Calculated properties

Crystal; Symmetry; System; Method; Remark; Result
InGaZnO4 quenched into the amorphous state at 270 K ps⁻¹; -; "O atom (bonded to 2 In and 1 Zn; 2.81 Å from the defect) at interstitial H (charge +1; as a hydroxyl; nearest metals Ga at 2.3 Å, Ga at 2.7 Å, Zn at 2.7 Å, In at 2.8 Å and Zn at 3.0 Å)"; DFT (r2SCAN); "not checked against measurements; a learned potential made the glass; without the cell's charged background, about 0.2 eV higher per unit of positive charge; with the core hole its sign may differ"; "O 1s binding energy shift in the initial-state approximation, relative to the O mean in the pristine film -0.16 eV; initial-state chemical shift of the O 1s XPS binding energy from the same atom's defect-free value 0.17 eV"
Cu(111) (clean surface); -; ordered monolayer of the sulfonic acid C6H6O3S (R-SO3H → RSO3* + ½ H2, R = phenyl), molecules packed at 3.64 per nm², 1 to a cell; BEEF-vdW on rev-vdW-DF2 geometries; "this kind of calculation missed its lab check; such changes were mostly too negative"; work function change upon coating -0.50 eV
the gas-phase dissociation HfMeCl2 → HfCl2 + CH3; -; -; B2GP-PLYP-D3(BJ)//ωB97X-D3(BJ); "not checked against measurements; spin-contaminated"; dissociation energy at 0 K 3.11 eV
substitutional W on an Ga site with added F near the amorphous Al2O3/amorphous InGaZnO4 interface; -; a-InGaZnO4 side of interface 1, d = 0.5 Å; HISS; "one site in one model; includes a wider rearrangement of the stack; not checked against measurements"; "dissociation energy for release of a free F atom, defect charge q = +2 in both initial and final states 4.92 eV; binding energy Eb referenced to an isolated F atom, positive for a bound state, for the Fermi level at the valence band maximum of amorphous InGaZnO4 0.61 eV; E_bind of F (isolated-atom reference, positive = stable against loss of the atom), EF at mid-gap of amorphous InGaZnO4 2.38 eV; binding energy Eb referenced to an isolated F atom, positive for a bound state, for the Fermi level at the conduction band minimum of amorphous InGaZnO4 4.24 eV"
the gas-phase dissociative electron attachment e⁻ + RuH2Cl → RuHCl⁻ + H; -; -; B2GP-PLYP-D3(BJ)//ωB97X-D3(BJ); "not checked against measurements; a species has a lower, rearranged form"; Eth (thermochemical, 0 K) 0.20 eV
gas-phase reaction AsH3 + NH3 → AsH2(NH2) + H2; -; -; transition-state theory on ωB97M-V//PBE0-D3(BJ); "not checked against measurements; the barrier from the reactants' complex may be much higher"; "log10 of the rate per molecule in s⁻¹ at a co-reactant partial pressure of 100 Pa and 200 °C -23.9; log10 of the rate per molecule in s⁻¹ at a co-reactant partial pressure of 100 Pa and 300 °C -19.1; log10 of the rate per molecule in s⁻¹ at a co-reactant partial pressure of 100 Pa and 400 °C -15.8"
gaseous Ta(NtBu)Br2; -; name: dibromo(tert-butylimido)tantalum; binary-encounter-Bethe (BEB) theory on Hartree-Fock orbitals with an ωB97M-V threshold; "not checked against measurements; Hartree-Fock's electronic state may differ from DFT's"; "total cross section for ionization by electron impact at 70 eV 24.1 Å²; total cross section for ionization by electron impact at 100 eV 23.2 Å²; total cross section for ionization by electron impact at 200 eV 18.1 Å²; total cross section for ionization by electron impact at 500 eV 10.5 Å²; total cross section for ionization by electron impact at 1000 eV 6.32 Å²"
the gas-phase oxygen transfer MoOCl4 + CO → MoCl4 + CO2; -; -; ωB97X-D3(BJ); -; "transition-state entropy relative to the separated reactants at 298 K and 1 bar for the triplet pathway -112.7 J/(mol K); ΔZPVE from separated reactants to the transition state on the triplet PES -0.6 kJ/mol"
SiC; #186; interstitial H at the stacking fault (4,1) on (0001), 4H, Zhdanov sequence towards the Si face, q = +1; PBEsol on rescaled r²SCAN geometries (VASP); "not checked against measurements; uncertain by about 0.005 eV from the potential step across the fault"; ΔE_seg (most stable site in or adjacent to the polar fault vs. the side where the guest is lower in energy, < 0 if bound) 0.015 eV
the reaction MoOCl3* → MoOCl2* + Cl* on Mo/N-terminated β-Mo2N(001); -; -; rev-vdW-DF2; this method puts whole depositions too far uphill; reaction energy for separately adsorbed reactants and products 0.20 eV
the reaction Ir(MeCp)(cod)* → Ir(cyclo[CCH2CH2CHCHCH2CH2CH])(MeCp)* + H* on Ir(111) precovered with 0.6 (MeCp) per nm²; -; 1.61 nm² cell, cod: 1,5-cyclooctadiene; harmonic transition-state theory on r²SCAN+rVV10//rev-vdW-DF2; "the same calculation in rev-vdW-DF2 missed its lab check on clean surfaces' barriers; may be too fast, as any rise to the separated fragments isn't counted"; "log10 of the forward rate constant in s⁻¹ at 200 °C 10.0; log10 of the forward rate constant in s⁻¹ at 300 °C 10.3; log10 of the forward rate constant in s⁻¹ at 400 °C 10.4"
Hf3Ni2Si3; Cmcm; r2SCAN structure, axes a < b < c; HSE06 + Boltzmann transport with a constant mean free path; not checked against measurements; "transverse orbital magnetoresistance Δρ/ρ at Bλ = 100 T nm (averaged over three axes) 1.2 %; transverse orbital magnetoresistance Δρ/ρ at Bλ = 1000 T nm (averaged over three axes) 21 %; longitudinal orbital magnetoresistance Δρ/ρ at Bℓ = 100 T nm, averaged over three axes 0.41 %; longitudinal orbital magnetoresistance Δρ/ρ at Bℓ = 1000 T nm, averaged over three axes 8.7 %"
β-Ga2O3; -; Pt incorporated on the Ga sublattice (Pt_Ga), octahedrally coordinated Ga site, q = +1, defect density 1e20 cm⁻³, without phonon-carrier scattering; r²SCAN + T-matrix and Boltzmann transport; this method missed its lab check on dopants that give free carriers; "mean phonon-defect scattering rate at 1.5 THz (mass perturbation only) 2.2 ns⁻¹; mean phonon-defect scattering rate at 2 THz (mass perturbation only) 13 ns⁻¹; mean phonon-defect scattering rate at 3 THz (mass perturbation only) 93 ns⁻¹; mean phonon-defect scattering rate at 4 THz (mass perturbation only) 53 ns⁻¹; mean phonon-defect scattering rate at 6 THz (mass perturbation only) 27 ns⁻¹"
one Na atom on free-standing pristine monolayer 1T-ZrS2; -; -; HSE06+rVV10 on r²SCAN+rVV10 geometries; "the same calculation in r2SCAN+rVV10 missed its lab check; may not be converged"; saddle-point energy for permeation relative to the free atom 2.39 eV
the gas-phase dissociation SiH3(CF3)⁻ → SiH3⁻ + CF3; -; -; ωB97M-V//ωB97X-D3(BJ); "not checked against measurements; the ion is at best metastable"; D(0 K) 1.78 eV
nickel cluster (n = 2) on a monolayer MoS2 support; -; lowest total energy among the structures sampled, no cluster-surface reaction; rev-vdW-DF2; the same calculation in r2SCAN+rVV10 missed its lab check; "cluster binding energy per atom vs. separated adatoms on the surface (positive = bound) 0.03 eV; energy to remove one atom from the cluster as an isolated adatom 0.07 eV; excess energy per atom relative to the bulk metal 1.42 eV"
the gas-phase dissociative electron attachment e⁻ + ZrCl3(OSiMe3) → ZrCl3⁻ + OSiMe3; -; -; B2GP-PLYP-D3(BJ)//ωB97X-D3(BJ); "not checked against measurements; a ground state's spin is unsure; spin-contaminated"; Eth (thermochemical, 0 K) 4.67 eV
individual Cu adatom on monolayer graphene; -; -; rev-vdW-DF2; the same calculation in r2SCAN+rVV10 missed its lab check on barriers; lowest hopping diffusion barrier 0.007 eV
InMe3 adsorbed on Ge(100)-(2×1), with one OH and one H on each dimer, and every OH on the same side of the row; -; coverage 0.78 per nm², reacted: split into InC2H6 (on O) and CH3 (on Ge), 1 In-C bond opened; r²SCAN+rVV10; "not checked against measurements; other products may be lower"; reactive adsorption energy from the gas (negative if exothermic) -1.62 eV
gaseous WO2(NEtMe)2⁺; -; doublet, cation of: bis(ethylmethylamido)dioxotungsten; ωB97X-D3(BJ); -; angle O-W-O 112 deg
the reaction C2H5* + O* → CH3CH* + OH* on Ru(10-15); -; -; optB88-vdW//rev-vdW-DF2; not checked against measurements; reaction energy for separately adsorbed reactants and products 0.12 eV
Rh(PF3)4(ads) → Rh(PF3)3(ads) + PF3(ads) on RhSi(011) with Si termination, MnP structure type, axes b < a < c; -; -; rev-vdW-DF2; this method puts whole depositions too far uphill; reaction energy for separately adsorbed reactants and products -1.72 eV
diamond cubic Si; #227; Ga–In complex (Ga_Si–In_Si), charge -1, spin 1/2, about C3v symmetry, nucleus: In with 3 Si at 2.52 Å and 1 Ga at 2.68 Å, part of the defect, 2.68 Å from the atom with the most spin; PBEsol on HSE06 geometries; -; net spin within the atom's Voronoi cell 0.187 electrons
β-Si3N4(0001) with 6.0 × 10¹⁴ F/cm² and 6.0 × 10¹⁴ NH/cm²; -; etch step (*N)2(*NH)SiF + HF(g) + H2O(g) → (*N)2SiF2···*NH2 + H2O(g) (HF adding across the Si-N back bond (to *NH), with H2O as the proton's relay), supercell cross-section 1.50 nm²; r²SCAN+rVV10; charges from the smooth valence density; "transition-state Bader charge q of the reacting silicon atom 3.18 e; transition-state Bader charge q of the reacting nitrogen atom -1.90 e; transition-state Bader charge q of the reacting fluorine atom -0.85 e; transition-state Bader charge q of the reacting oxygen atom -1.29 e"
(Al + Ta)-doped rutile TiO2 (8-f.u. cell, Ti sites substituted with 1 Al and 1 Ta); -; film orientation: (101), in-plane lattice: clamped to SnO2, space group: P1, configuration: lowest in energy found, axes: ideal rutile cell; r²SCAN+rVV10; "this method missed its lab check; for one orientation of the dopants; the cell is polar, so this may be a frozen ferroelectric's response; r2SCAN+rVV10 missed a lab check of how strain shifts anatase's soft mode; undoped rutile TiO2 comes out much too soft"; "soft-mode frequency ωs in the a direction 35 cm⁻¹; wavenumber of the soft transverse optical phonon polarised along b 35 cm⁻¹; soft phonon frequency for polarization along c 116 cm⁻¹; fraction of the a-axis ionic permittivity due to the soft mode 0.61; relative weight of the soft mode in the phonon part of the permittivity (E ∥ b) 0.30; fraction of the c-axis ionic permittivity due to the soft mode 0.11"
amorphous In-Ga-Zn-O (In:Ga:Zn = 4:1:1); -; "O atom (bonded to 4 In; 2.49 Å from the defect) at an O vacancy (charge 0; the missing O was bonded to 4 In; nearest metals In at 1.7 Å, In at 1.9 Å, In at 2.4 Å, In at 2.7 Å and In at 3.5 Å)"; HSE06 on r²SCAN geometries; "such values missed their lab check; a learned potential made the glass"; ¹⁷O QCC (C_Q) -1.26 MHz
alpha-quartz SiO2(0001) bearing 9.7 geminal silanol groups per square nanometer; -; "C atom (bonded to 3 H and Al; one of 2 alike) of intact adsorbed AlMe2(OiPr), adsorbed at a surface density of 0.70 × 10¹⁴ per cm²"; HSE06 ΔSCF on r²SCAN+rVV10 geometries; not checked against measurements; C 1s core-level shift (CLS) referenced to C coordinated by 3 H and Al in the free Al(CH3)2(OiPr) molecule -0.98 eV
SiH* + * → H* + Si* on Mo(111), with * a surface site; -; -; r²SCAN+rVV10//rev-vdW-DF2; not checked against measurements; reaction energy for separately adsorbed reactants and products -0.50 eV
Ni2CaSi; #194; (10-11) single crystal, in-plane transport perpendicular to [-12-10], fully diffuse surface scattering (p = 0); r²SCAN + a Boltzmann size-effect model; "not checked against measurements; its bulk resistivity comes from a calculation that missed its lab check"; "resistivity of a 5 nm wide square wire at 295 K 142 uOhm cm; resistivity of a 10 nm wide square wire at 295 K 87.1 uOhm cm; resistivity of a 20 nm wide square wire at 295 K 60.1 uOhm cm"
bixbyite In2O3; #206; Cr incorporated on the In sublattice (Cr_In), global-minimum configuration found for each charge state; hybrid DFT (HSE06); "the supercell may bias an open shell's anisotropy; not checked against measurements"; "lowest eigenvalue of the elastic dipole tensor in charge state 0 (positive for lattice expansion) -9.4 eV; P2 (q = 0), elastic dipole tensor eigenvalue with P1 ≤ P2 ≤ P3 (positive for expansion) -9.4 eV; largest principal value of the elastic dipole tensor in charge state 0 (positive for lattice expansion) -8.2 eV"
Si–O bond scission in aqueous Si(OSiH3)2(OCH3)-OSiH3, a molecular model of SiO2, by H2O with the aid of H3PO4; -; 3 added explicit waters, c(etchant) = 1 mol/L, along the associative path; r²SCAN-D4/SMD//B3LYP-D4; this method missed its lab check; "Gibbs free energy barrier at 25 °C (largest rise from the reactants or any preceding minimum) 97.4 kJ/mol; log10(k_Eyring/s⁻¹) per bond at 25 °C with 1 mol/L etchant -4.3"
BuPO3H2 adsorbed on TiN(111), with a full layer of O in the places of the next N, and H on one O in three; -; intact molecule, surface coverage 0.62 nm^-2; vdW-DF2; "not checked against measurements; an idealized termination"; electronic adsorption energy ΔE_ads, exothermic negative -1.30 eV